1. low-density non-crystalline InGaZnO₄ (mass density 5.53 g/cm³), O atom (bonded to 3 In and 1 Zn; 2.60 Å from the defect) at an O vacancy (charge +2; the missing O was bonded to 3 In; nearest metals In at 2.3 Å, In at 2.4 Å, In at 3.0 Å, Ga at 3.5 Å and In at 3.6 Å): r2SCAN (remark: such values missed their lab check; a learned potential made the glass; includes a lasting rearrangement of the glass) NQCC C_Q for ¹⁷O 2.78 MHz, electric-field-gradient (EFG) asymmetry η 0.74